Relaxed structures from a DFT study of interstitial Mn at the perfect screw dislocation in Si (Fd-3m)

They can include metastable forms and reference structures, such as a clean host or a free molecule. Learned potentials proposed many of the starting structures, and made any amorphous part.

The defect in the dipole's cell (MnSi576, net moment 5 μB), relaxed in r2SCAN:
577
Lattice="20.3435 -18.8596 1.9249 19.8426 18.8596 -1.9245 0 0 15.3992" pbc="T T T"
Si 28.89 9.811 -0.958
Si 13.283 8.969 -0.692
Si 26.657 9.067 -0.735
Si 13.278 6.613 -0.626
Si 15.504 9.774 -0.553
Si 24.412 13.011 -0.575
Si 17.761 5.877 -0.46
Si 24.434 5.925 -0.53
Si 19.972 9.041 -0.493
Si 22.193 9.846 -0.534
Si 15.504 12.132 -0.521
Si 22.189 12.204 -0.484
Si 19.978 6.685 -0.449
Si 17.723 12.934 -0.444
Si 17.789 3.523 -0.319
Si 17.704 15.289 -0.313
Si 19.914 16.106 -0.291
Si 13.57 -0.454 0.049
Si 26.693 -0.366 0.038
Si 15.734 0.363 -0.029
Si 39.06 0.387 0.006
Si 19.851 18.458 -0.046
Si 5.598 0.443 0.081
Si 24.651 -3.501 0.4
Si 13.504 -2.813 0.36
Si 5.487 2.787 0.358
Si 34.532 3.485 0.394
Si 26.874 -2.693 0.547
Si 28.792 0.535 0.483
Si 32.318 2.667 0.536
Si 11.319 -3.703 0.644
Si 7.719 3.51 0.608
Si 11.306 -6.023 0.718
Si 7.712 5.886 0.703
Si 29.148 -6.66 0.837
Si 30.008 6.662 0.844
Si 30.019 9.023 0.919
Si 9.055 -6.689 1.043
Si 9.926 6.655 1.049
Si 9.926 9.02 0.968
Si 31.362 -5.885 1.176
Si 27.755 6.006 1.175
Si 12.161 9.767 1.187
Si 25.543 9.851 1.235
Si 31.354 -3.504 1.253
Si 27.705 3.688 1.297
Si 14.409 5.843 1.344
Si 25.544 12.215 1.298
Si 6.764 -2.664 1.378
Si 12.204 2.678 1.35
Si 16.631 6.646 1.44
Si 23.318 6.708 1.406
Si 16.626 9.002 1.388
Si 23.316 9.066 1.373
Si 18.846 9.806 1.432
Si 14.383 12.912 1.393
Si 4.545 -3.486 1.5
Si 33.59 -2.796 1.531
Si 25.533 2.787 1.549
Si 14.425 3.486 1.493
Si 21.099 5.905 1.483
Si 18.84 12.161 1.474
Si 21.057 12.969 1.464
Si 10.287 -0.55 1.603
Si 18.91 2.736 1.64
Si 21.12 3.549 1.618
Si 21.031 15.323 1.604
Si 33.531 -0.455 1.861
Si 23.329 -0.382 1.926
Si 2.198 0.417 1.906
Si 12.405 0.353 1.883
Si 18.986 0.385 1.902
Si 25.494 0.43 1.857
Si 35.738 0.364 1.928
Si 16.78 -0.432 1.954
Si 6.678 -0.339 2.027
Si 19.16 -16.121 2.18
Si 21.371 -15.305 2.201
Si 21.279 -3.54 2.21
Si 16.831 -2.785 2.186
Si 21.349 -12.949 2.332
Si 19.089 -6.699 2.338
Si 21.308 -5.893 2.349
Si 14.619 -3.591 2.29
Si 23.489 -2.724 2.258
Si 35.664 2.708 2.267
Si 4.362 3.576 2.284
Si 16.886 -12.216 2.372
Si 23.568 -12.146 2.408
Si 16.877 -9.859 2.423
Si 23.567 -9.788 2.44
Si 19.099 -9.055 2.38
Si 14.631 -5.946 2.419
Si 14.663 -13.017 2.466
Si 25.792 -6.625 2.515
Si 10.155 -2.774 2.511
Si 12.411 -9.095 2.621
Si 25.787 -8.981 2.578
Si 12.416 -6.745 2.629
Si 28.042 -3.489 2.584
Si 31.151 3.496 2.564
Si 28.028 -5.858 2.703
Si 8.814 2.868 2.655
Si 31.151 5.856 2.698
Si 8.712 0.562 2.931
Si 28.757 0.589 2.944
Si 28.892 9.827 2.898
Si 7.934 -5.868 3.034
Si 11.059 5.85 3.042
Si 32.509 -6.739 3.099
Si 28.902 2.896 3.124
Si 26.657 9.083 3.141
Si 7.947 -3.498 3.154
Si 30.252 -2.76 3.207
Si 11.062 3.483 3.183
Si 13.284 6.632 3.227
Si 26.647 6.729 3.154
Si 13.28 8.993 3.158
Si 24.429 5.936 3.331
Si 15.505 9.779 3.297
Si 22.191 9.839 3.313
Si 15.501 12.135 3.328
Si 24.41 12.998 3.264
Si 34.716 -3.592 3.446
Si 17.754 5.87 3.388
Si 19.974 6.678 3.398
Si 19.969 9.034 3.355
Si 22.187 12.196 3.363
Si 17.72 12.938 3.406
Si 3.397 -2.718 3.482
Si 15.562 2.699 3.476
Si 17.778 3.513 3.528
Si 24.43 3.582 3.467
Si 17.699 15.293 3.538
Si 36.929 -2.785 3.552
Si 22.226 2.77 3.569
Si 19.909 16.107 3.564
Si 3.244 -0.378 3.82
Si 36.898 -0.432 3.798
Si 26.728 -0.339 3.758
Si 15.607 0.357 3.83
Si 22.274 0.42 3.832
Si 39.098 0.386 3.842
Si 19.845 18.457 3.834
Si 13.382 -0.46 3.931
Si 20.09 -0.403 3.859
Si 5.408 0.437 3.898
Si 32.504 0.365 3.872
Si 22.496 -16.093 4.1
Si 18.036 -15.341 4.139
Si 17.95 -3.57 4.126
Si 20.16 -2.754 4.105
Si 24.634 -3.489 4.245
Si 13.491 -2.804 4.209
Si 30.39 -0.55 4.152
Si 5.473 2.795 4.21
Si 18.011 -12.985 4.276
Si 24.689 -12.93 4.335
Si 20.23 -12.178 4.267
Si 20.222 -9.821 4.308
Si 15.755 -6.726 4.332
Si 22.438 -6.658 4.299
Si 17.973 -5.924 4.257
Si 34.525 3.493 4.252
Si 13.54 -12.238 4.435
Si 15.758 -9.082 4.364
Si 22.444 -9.017 4.35
Si 24.66 -5.851 4.396
Si 26.853 -2.668 4.365
Si 32.303 2.69 4.391
Si 26.911 -12.15 4.506
Si 13.539 -9.886 4.501
Si 26.912 -9.795 4.518
Si 11.259 -3.527 4.458
Si 7.658 3.684 4.495
Si 11.266 -5.902 4.554
Si 7.67 6.003 4.568
Si 29.149 -6.686 4.69
Si 30.014 6.662 4.688
Si 29.141 -9.044 4.764
Si 9.93 9.022 4.819
Si 30.019 9.022 4.765
Si 9.051 -6.669 4.9
Si 9.923 6.665 4.894
Si 31.4 -6.019 5.011
Si 27.787 5.925 5.036
Si 31.412 -3.698 5.074
Si 27.779 3.567 5.132
Si 12.163 9.765 5.059
Si 25.528 9.875 5.09
Si 6.774 -2.696 5.199
Si 12.214 2.649 5.229
Si 14.408 5.834 5.194
Si 16.626 9 5.238
Si 23.309 9.071 5.225
Si 25.531 12.228 5.155
Si 14.385 12.909 5.249
Si 4.553 -3.504 5.338
Si 14.433 3.471 5.348
Si 21.091 5.91 5.335
Si 16.63 6.641 5.291
Si 23.307 6.715 5.259
Si 18.848 9.806 5.281
Si 18.844 12.162 5.321
Si 21.064 12.972 5.313
Si 33.598 -2.812 5.375
Si 25.562 2.795 5.388
Si 8.692 0.532 5.453
Si 18.9 2.738 5.49
Si 21.108 3.556 5.471
Si 21.042 15.328 5.45
Si 33.667 -0.454 5.699
Si 6.573 -0.372 5.732
Si 18.965 0.386 5.735
Si 25.632 0.448 5.673
Si 16.777 -0.434 5.761
Si 23.424 -0.372 5.767
Si 2.206 0.415 5.808
Si 35.833 0.361 5.771
Si 12.303 0.324 5.878
Si 19.17 -16.123 6.025
Si 21.38 -15.313 6.048
Si 16.825 -2.784 6.028
Si 14.615 -3.594 6.136
Si 21.284 -3.531 6.064
Si 23.497 -2.715 6.113
Si 35.681 2.702 6.105
Si 4.36 3.574 6.14
Si 21.356 -12.957 6.18
Si 16.886 -12.21 6.225
Si 19.1 -9.05 6.233
Si 19.092 -6.694 6.192
Si 21.311 -5.887 6.201
Si 14.664 -13.011 6.323
Si 23.574 -12.154 6.258
Si 16.879 -9.853 6.275
Si 23.566 -9.799 6.289
Si 14.632 -5.948 6.261
Si 12.407 -9.086 6.444
Si 25.793 -9.018 6.421
Si 12.409 -6.73 6.432
Si 25.784 -6.656 6.357
Si 28.003 -3.509 6.398
Si 8.822 2.755 6.362
Si 31.127 3.491 6.426
Si 28.01 -5.875 6.543
Si 10.166 -2.883 6.505
Si 31.138 5.858 6.55
Si 30.371 -0.584 6.648
Si 28.889 9.819 6.745
Si 10.268 -0.578 6.782
Si 7.918 -5.862 6.893
Si 30.25 -2.892 6.915
Si 11.042 5.846 6.886
Si 32.512 -6.746 6.987
Si 7.918 -3.497 7.033
Si 28.903 2.803 7.047
Si 11.03 3.478 7.006
Si 26.643 6.739 6.967
Si 13.284 8.968 7.01
Si 26.653 9.085 6.973
Si 13.279 6.612 7.075
Si 15.504 9.773 7.148
Si 24.412 13.01 7.127
Si 17.761 5.878 7.242
Si 24.43 5.937 7.173
Si 19.972 9.041 7.209
Si 22.193 9.847 7.167
Si 15.505 12.13 7.179
Si 22.189 12.205 7.217
Si 34.714 -3.596 7.297
Si 3.417 -2.72 7.324
Si 15.579 2.707 7.337
Si 24.442 3.584 7.306
Si 19.978 6.685 7.254
Si 17.723 12.933 7.255
Si 36.924 -2.788 7.408
Si 22.232 2.771 7.41
Si 17.788 3.524 7.386
Si 17.704 15.287 7.385
Si 19.914 16.105 7.409
Si 32.397 0.32 7.57
Si 22.274 0.419 7.648
Si 3.376 -0.377 7.682
Si 20.072 -0.401 7.693
Si 26.63 -0.377 7.691
Si 36.885 -0.44 7.677
Si 15.735 0.365 7.675
Si 39.071 0.386 7.708
Si 19.851 18.457 7.658
Si 13.571 -0.452 7.751
Si 5.6 0.442 7.782
Si 28.739 0.575 7.847
Si 22.492 -16.091 7.962
Si 18.046 -15.337 7.983
Si 17.943 -3.564 7.975
Si 20.154 -2.752 7.953
Si 18.016 -12.984 8.122
Si 20.234 -12.179 8.112
Si 22.435 -6.664 8.148
Si 17.966 -5.92 8.107
Si 24.634 -3.507 8.093
Si 13.506 -2.811 8.061
Si 5.487 2.786 8.059
Si 34.53 3.472 8.085
Si 24.69 -12.931 8.195
Si 20.224 -9.823 8.155
Si 15.753 -9.08 8.215
Si 22.444 -9.02 8.198
Si 15.747 -6.723 8.184
Si 24.658 -5.866 8.24
Si 26.854 -2.701 8.224
Si 32.312 2.647 8.197
Si 13.528 -12.226 8.285
Si 13.525 -9.863 8.348
Si 11.321 -3.701 8.345
Si 7.719 3.509 8.308
Si 26.905 -12.132 8.404
Si 26.908 -9.782 8.396
Si 11.307 -6.02 8.419
Si 7.711 5.884 8.404
Si 29.144 -6.68 8.533
Si 30.015 6.673 8.541
Si 29.144 -9.042 8.615
Si 30.022 9.032 8.62
Si 9.055 -6.683 8.744
Si 9.926 9.017 8.671
Si 9.926 6.653 8.75
Si 31.371 -5.94 8.863
Si 31.371 -3.58 8.923
Si 27.74 3.691 8.946
Si 27.763 6.011 8.874
Si 12.161 9.763 8.893
Si 25.543 9.855 8.945
Si 14.408 5.846 9.047
Si 25.544 12.219 9.004
Si 6.765 -2.664 9.078
Si 12.203 2.679 9.051
Si 16.63 6.647 9.141
Si 23.319 6.713 9.11
Si 16.625 9.004 9.09
Si 23.316 9.07 9.076
Si 18.846 9.808 9.133
Si 14.382 12.913 9.093
Si 4.546 -3.486 9.201
Si 33.586 -2.812 9.222
Si 25.558 2.8 9.234
Si 14.423 3.488 9.195
Si 21.101 5.907 9.187
Si 18.839 12.163 9.175
Si 21.057 12.969 9.165
Si 10.287 -0.549 9.303
Si 18.915 2.737 9.344
Si 21.126 3.551 9.324
Si 21.03 15.323 9.305
Si 33.501 -0.466 9.496
Si 25.501 0.445 9.544
Si 23.336 -0.378 9.623
Si 2.199 0.416 9.608
Si 12.405 0.355 9.585
Si 18.987 0.387 9.614
Si 35.72 0.352 9.605
Si 16.781 -0.43 9.66
Si 6.678 -0.339 9.729
Si 19.161 -16.122 9.878
Si 21.372 -15.306 9.902
Si 21.28 -3.538 9.91
Si 16.833 -2.783 9.888
Si 21.348 -12.951 10.032
Si 19.09 -6.699 10.039
Si 21.309 -5.892 10.05
Si 14.621 -3.589 9.991
Si 23.49 -2.721 9.957
Si 35.662 2.694 9.956
Si 4.362 3.576 9.985
Si 16.884 -12.219 10.071
Si 23.566 -12.15 10.108
Si 16.877 -9.861 10.122
Si 23.563 -9.793 10.14
Si 19.099 -9.056 10.081
Si 14.633 -5.944 10.12
Si 14.661 -13.024 10.16
Si 25.782 -6.638 10.211
Si 10.156 -2.773 10.212
Si 31.171 3.49 10.232
Si 12.415 -9.09 10.322
Si 25.782 -8.991 10.277
Si 12.418 -6.742 10.33
Si 28.006 -3.524 10.26
Si 28.79 0.524 10.311
Si 28.018 -5.884 10.397
Si 8.813 2.869 10.356
Si 31.157 5.852 10.388
Si 8.712 0.562 10.632
Si 28.893 9.827 10.6
Si 7.935 -5.866 10.736
Si 11.058 5.851 10.744
Si 32.509 -6.745 10.809
Si 30.236 -2.894 10.849
Si 28.933 2.836 10.765
Si 26.663 9.076 10.847
Si 7.947 -3.497 10.855
Si 11.061 3.484 10.884
Si 13.283 6.636 10.931
Si 26.658 6.717 10.858
Si 13.278 8.998 10.866
Si 24.436 5.935 11.031
Si 15.504 9.782 10.999
Si 22.19 9.841 11.015
Si 15.499 12.139 11.03
Si 24.408 13.001 10.967
Si 34.714 -3.591 11.145
Si 17.754 5.871 11.089
Si 19.973 6.679 11.1
Si 19.969 9.035 11.056
Si 22.187 12.197 11.064
Si 17.718 12.941 11.107
Si 36.927 -2.786 11.249
Si 3.396 -2.718 11.183
Si 15.563 2.699 11.176
Si 17.778 3.514 11.229
Si 24.458 3.582 11.164
Si 17.695 15.297 11.239
Si 22.248 2.769 11.269
Si 19.906 16.109 11.263
Si 26.803 -0.341 11.393
Si 30.381 -0.664 11.494
Si 3.244 -0.377 11.522
Si 36.874 -0.435 11.49
Si 32.493 0.327 11.537
Si 15.605 0.357 11.533
Si 22.303 0.419 11.542
Si 39.082 0.385 11.539
Si 19.835 18.459 11.531
Si 13.38 -0.459 11.632
Si 20.11 -0.401 11.565
Si 5.408 0.438 11.599
Si 22.496 -16.093 11.801
Si 18.035 -15.346 11.836
Si 17.954 -3.569 11.828
Si 20.166 -2.753 11.807
Si 24.645 -3.482 11.941
Si 13.491 -2.804 11.909
Si 5.474 2.796 11.91
Si 18.009 -12.989 11.974
Si 24.689 -12.93 12.035
Si 20.229 -12.179 11.966
Si 20.222 -9.821 12.008
Si 15.757 -6.727 12.032
Si 22.442 -6.655 11.999
Si 17.975 -5.924 11.958
Si 34.534 3.475 11.951
Si 13.544 -12.244 12.131
Si 15.759 -9.084 12.063
Si 22.445 -9.015 12.05
Si 24.666 -5.846 12.094
Si 26.87 -2.664 12.057
Si 32.301 2.668 12.069
Si 26.912 -12.148 12.207
Si 13.541 -9.889 12.2
Si 26.912 -9.793 12.219
Si 11.259 -3.527 12.159
Si 7.658 3.686 12.195
Si 11.267 -5.902 12.255
Si 7.671 6.006 12.269
Si 29.146 -6.682 12.393
Si 30.025 6.65 12.382
Si 29.141 -9.041 12.466
Si 9.93 9.029 12.522
Si 30.021 9.014 12.464
Si 9.051 -6.668 12.602
Si 9.923 6.67 12.595
Si 31.396 -6.009 12.719
Si 27.813 5.888 12.729
Si 31.412 -3.682 12.782
Si 27.81 3.503 12.85
Si 12.158 9.781 12.766
Si 25.53 9.872 12.789
Si 6.774 -2.695 12.899
Mn 29.775 1.223 12.878
Si 12.213 2.649 12.928
Si 14.408 5.833 12.894
Si 16.626 9.002 12.938
Si 23.311 9.068 12.925
Si 25.531 12.226 12.855
Si 4.552 -3.502 13.039
Si 14.432 3.471 13.047
Si 21.094 5.908 13.033
Si 16.629 6.643 12.99
Si 23.311 6.711 12.959
Si 18.848 9.807 12.981
Si 18.843 12.164 13.021
Si 14.383 12.917 12.951
Si 21.063 12.973 13.012
Si 33.6 -2.809 13.076
Si 25.58 2.779 13.091
Si 21.04 15.33 13.15
Si 8.692 0.532 13.153
Si 18.906 2.737 13.186
Si 21.116 3.553 13.166
Si 33.627 -0.453 13.415
Si 6.573 -0.371 13.433
Si 18.971 0.385 13.433
Si 25.732 0.44 13.368
Si 16.78 -0.435 13.459
Si 23.49 -0.372 13.465
Si 2.199 0.416 13.506
Si 35.806 0.355 13.467
Si 12.3 0.323 13.578
Si 19.167 -16.124 13.725
Si 21.379 -15.313 13.747
Si 16.826 -2.785 13.727
Si 14.616 -3.595 13.835
Si 21.296 -3.528 13.764
Si 23.515 -2.714 13.816
Si 35.678 2.695 13.813
Si 4.359 3.576 13.84
Si 21.356 -12.956 13.88
Si 16.882 -12.218 13.924
Si 19.099 -9.052 13.933
Si 19.095 -6.694 13.892
Si 21.316 -5.885 13.901
Si 14.658 -13.023 14.022
Si 23.575 -12.151 13.957
Si 16.877 -9.859 13.975
Si 23.57 -9.793 13.989
Si 14.632 -5.95 13.96
Si 12.408 -9.091 14.143
Si 25.797 -9.008 14.121
Si 12.409 -6.734 14.132
Si 25.794 -6.642 14.058
Si 28.013 -3.477 14.1
Si 8.822 2.755 14.061
Si 31.126 3.459 14.141
Si 28.019 -5.849 14.244
Si 10.164 -2.883 14.204
Si 31.132 5.84 14.249
Si 10.267 -0.578 14.482
Si 7.918 -5.863 14.593
Si 30.256 -2.818 14.603
Si 30.398 -0.489 14.587
Si 11.042 5.847 14.585
Si 32.503 -6.722 14.701
Si 7.917 -3.498 14.733
Si 11.03 3.479 14.705
Si 26.651 6.715 14.656
Si 28.905 2.753 14.842
Si 34.712 -3.589 15.003
Si 3.415 -2.718 15.024
Si 15.579 2.705 15.032
Si 24.444 3.571 15.005
Si 36.923 -2.784 15.111
Si 22.233 2.766 15.106
Si 22.297 0.413 15.335
Si 3.374 -0.375 15.379
Si 20.087 -0.403 15.384
Si 36.87 -0.434 15.379
Si 32.448 0.347 15.353
Si 22.491 -16.09 15.661
Si 18.043 -15.34 15.683
Si 17.944 -3.565 15.673
Si 20.157 -2.753 15.651
Si 18.014 -12.986 15.823
Si 20.233 -12.179 15.812
Si 22.441 -6.661 15.849
Si 17.966 -5.922 15.806
Si 24.692 -12.927 15.894
Si 20.225 -9.823 15.855
Si 15.75 -9.086 15.915
Si 22.446 -9.017 15.898
Si 15.746 -6.728 15.883
Si 24.664 -5.859 15.943
Si 13.526 -12.24 15.985
Si 13.521 -9.873 16.047
Si 26.907 -12.125 16.104
Si 26.911 -9.773 16.096
Si 29.146 -9.026 16.316
